DFT results

According to r2SCAN ΔSCF on r2SCAN+rVV10 geometries, an O atom (in C12H9Co2O6; bonded to C, and to Si of the surface; O-C 1.32 Å, O-surface Si 1.69 Å; one of 2 alike) of reacted dicobalt hexacarbonyl tert-butylacetylene (split into C12H9Co2O6 (on N and Si) and H (on N)) on clean β-Si$_{3}$N$_{4}$(0001) slab (surface coverage 0.67 nm⁻²) (remark: not checked against measurements; the surface is metastable, as it has a lower form; other products may be lower) has a core-level O 1s binding-energy shift (relative to O bonded to C in gaseous CCTBA) of -1.70 eV, an initial-state part of the O 1s shift (relative to O bonded to C in gaseous CCTBA) of -0.77 eV and a final-state (screening) part of the O 1s shift (relative to O bonded to C in gaseous CCTBA) of -0.93 eV.